Calculated properties

reaction Ru(acac)(CO)* → Ru(acac)* + CO* on Ru(0001), acac: acetylacetonate by harmonic transition-state theory on rev-vdW-DF2 (remark: this method missed its lab check on barriers) => log10 of the forward rate coefficient in s⁻¹ at 200 °C 10.5, log10 of the forward rate coefficient in s⁻¹ at 300 °C 10.7, log10 of the forward rate coefficient in s⁻¹ at 400 °C 10.9, log10 of the site-normalized backward rate constant in s⁻¹ at unit coverages, 300 °C 11.2
CH<sub>3</sub>O(a) → CH<sub>3</sub>(a) + O(a) on the Mo(321) facet by harmonic transition-state theory on r²SCAN+rVV10//rev-vdW-DF2 (remark: the same calculation in rev-vdW-DF2 missed its lab check on barriers) => log10 of the forward rate coefficient in s⁻¹ at 200 °C -1.3, log10 of the forward rate coefficient in s⁻¹ at 300 °C 1.2, log10 of the forward rate coefficient in s⁻¹ at 400 °C 3.0, log10 of the site-normalized backward rate constant in s⁻¹ at unit coverages, 300 °C -12.9
elementary step C<sub>2</sub>H<sub>2</sub>_ad → 2 CH_ad on Ir(111) with a Si precoverage of 16.5 × 10¹⁴ atoms/cm², surface cell area 1.03 nm² by harmonic transition-state theory on optB88-vdW//rev-vdW-DF2 (remark: the same calculation in rev-vdW-DF2 missed its lab check on clean surfaces' barriers; the surface itself rearranges; the layer has a lower arrangement that the search missed; the layer is metastable) => log10 of the forward rate coefficient in s⁻¹ at 200 °C -5.9, log10 of the forward rate coefficient in s⁻¹ at 300 °C -2.5, log10 of the forward rate coefficient in s⁻¹ at 400 °C -0.1
*Rh(CH<sub>2</sub>CHCH<sub>2</sub>)<sub>3</sub> + *O → *Rh(CH<sub>2</sub>CHCH<sub>2</sub>)<sub>2</sub> + *CH<sub>2</sub>CHCH<sub>2</sub>O on Rh(111) by harmonic transition-state theory on RPBE//rev-vdW-DF2 (remark: a lower path, on which other bonds change too, may exist; only an estimate, as no saddle converged) => common logarithm of the rate constant of the forward reaction in s⁻¹ per site, at 200 °C and unit coverages 10.9, common logarithm of the rate constant of the forward reaction in s⁻¹ per site, at 300 °C and unit coverages 11.2, common logarithm of the rate constant of the forward reaction in s⁻¹ per site, at 400 °C and unit coverages 11.4, log10 of the site-normalized backward rate constant in s⁻¹ at unit coverages, 300 °C 3.3